Simulation summary

DFT-PBE run on CoNiBr4, ultrathin sheet, strained +2.25% along both in-plane axes (remark: doubtful) finished: E(ε) − E(0) = 6.286 meV/atom
PET-OMat-S (machine-learned potential) run on Co4AlSiO8 [F-43m], -2.4% uniaxial strain along [111] finished: E(ε) − E(0) = 3.809 meV/atom, uniaxial stress (tension positive) = -4.973 GPa
MACE-MPA-0 (machine-learned potential) run on Co2PBr [P-6m2], -1.5% biaxial strain in the (0001) plane finished: E(ε) − E(0) = 2.728 meV/atom, mean in-plane stress (negative in compression) = -1.902 GPa
DFT-PBE run on LaYSc2O6 [P-6m2, no. 187], under uniaxial strain of +1% in the [1-100] direction finished: E(ε) − E(0) = 0.621 meV/atom, uniaxial stress (tension positive) = 1.460 GPa